## amorphous HfO2 with 6.7 OH per 100 Å² of surface, reaction O-H* + HfCpCl3 → O-HfCl3* + CpH (HfCpCl3 = trichloro(cyclopentadienyl)hafnium) at a full inhibitor layer of acetylacetone (enol) (bound by Hacac + OH* → C5H7O2* + H2O; 3.3 per nm²), A = 1.19 nm², P = 10 Pa
transition-state theory on r2SCAN+rVV10 results
remark: not checked against measurements; a surface atom is drawn up, over an unknown barrier; an unconfirmed saddle; one patch of a glass that a learned potential made; with estimated vibrations
lg(A/s⁻¹) for the forward reaction of the adsorbed reactant, T = 250 °C: 12.0
log10[k(250 °C)/s⁻¹] for the adsorbed precursor state reacting: -8.5

## amorphous SiO2 with 4.1 OH per 100 Å² of surface, reaction [C2H3O2]* + CoCp(CO)2 → [C2H3O2]Co(C5H5)(CO)* + CO (CoCp(CO)2 = dicarbonyl(cyclopentadienyl)cobalt) at a full inhibitor layer of acetic acid (bound by AcOH + OH* → C2H3O2* + H2O; 3.4 per nm²), less one molecule per cell,, A = 1.45 nm², P = 10 Pa
transition-state theory on r2SCAN+rVV10 results
remark: not checked against measurements; an unconfirmed saddle; one patch of a glass that a learned potential made; the slab has a lower form; with estimated vibrations
k_B T² d ln k/dT for the reaction from the adsorbed state at 250 °C: 1.84 eV
lg(A/s⁻¹) for the forward reaction of the adsorbed reactant, T = 250 °C: 12.8
log10[k(250 °C)/s⁻¹] for the adsorbed precursor state reacting: -4.9
log10 of the rate constant of the reverse reaction in s⁻¹ at 250 °C: 10.2
log10 of the reaction probability per impingement at T = 250 °C: -16.6

## clean (100)-oriented TiN surface, Mo(CO)6 adsorbed on a full inhibitor layer of benzaldehyde (bound by benzaldehyde → benzaldehyde*; 2.2 per nm²), less one molecule per cell,, 1.78 nm² periodic slab model
transition-state theory on optB88-vdW//r2SCAN+rVV10 results
remark: not checked against measurements; its electronic state is in doubt; with estimated vibrations
Arrhenius desorption activation energy of the intact molecule at 250 °C: 1.07 eV
common logarithm of k_des in s⁻¹ for the molecularly adsorbed species leaving intact at 150 °C: 6.1
common logarithm of k_des in s⁻¹ for the molecularly adsorbed species leaving intact at 250 °C: 8.5
common logarithm of k_des in s⁻¹ for the molecularly adsorbed species leaving intact at 350 °C: 10.2

## Ru(0001) with O adatoms occupying 25% of the hcp hollow sites in a (2×2) array, reaction Hf(NMe2)4 → C8H23HfN4* + H* (by C-H scission, on the surface's metal atoms; Hf(NMe2)4 = tetrakis(dimethylamido)hafnium) at a full inhibitor layer of aniline (bound by aniline → C6H6N* + ½ H2; 4.0 per nm²), A = 1.76 nm², P = 10 Pa
transition-state theory on rev-vdW-DF2//r2SCAN+rVV10 results
remark: not checked against measurements; a product has no bond to the surface, and might desorb; with estimated vibrations
log10 of the rate constant of the reverse reaction in s⁻¹ at 250 °C: 7.7

## clean W(110), reaction MoCl5 → MoCl4* + Cl* at a full inhibitor layer of phenol (bound by phenol → C6H5O* + ½ H2; 2.7 per nm²), less one molecule per cell,, 1.48 nm² periodic slab model
rev-vdW-DF2//r2SCAN+rVV10 results
remark: not checked against measurements
TS energy relative to separated reactants: -3.99 eV
barrier height measured from the adsorbed state: 0.13 eV
shift of the transition-state energy by the inhibitor, inhibited less uninhibited surface, each at its best site: 2.14 eV
reaction energy to the adsorbed products, relative to the separated reactants: -4.79 eV